Calculated properties

HSE gives the (0001) surface of intermetallic Pt2Cu (P6_3/mmc) (13.2 Å film) a calculated energy gap of 0.0 eV.